First-principles data

intermetallic Sr6ZnBi2 (P-62m), (10-10) facet, 15.3 Å film
functional: DFT-PBEsol
D(E) averaged from about 0.2 eV below to about 0.2 eV above E_F: 0.626 states/eV per atom